Simulation summary

| Compound | Symmetry | Method | Result |
|---|---|---|---|
| Zn3SSeTe | Imm2 | DFT-PBEsol | mean electron effective mass 0.11 electron masses |
| Y2Al3Si2 | C2/m | mBEEF | formation energy -0.56 eV per atom |